Calculated properties

Co1 Hf2 Ni1 (P2_1/m)
functional: r2SCAN meta-GGA
formation energy: -0.42 eV per atom

Cd3MgSe4 (R3m)
functional: r2SCAN+D4
remark: doubtful: it includes the strain energy of another functional's geometry
formation energy: -0.92 eV per atom